DFT results

With r2SCAN meta-GGA, we obtain for Na3PSe2S2 (P21212) (gap: G0W0, wavelength: 365, thickness: 500) a computed Kane energy at the minimum direct band gap of 0.01 eV.

With r²SCAN+rVV10, we obtain for Cs2LiCoCl6 (P-3m1) (gap: HSE06, wavelength: 589, thickness: 500) a computed Kane energy at the minimum direct band gap of 0.00 eV.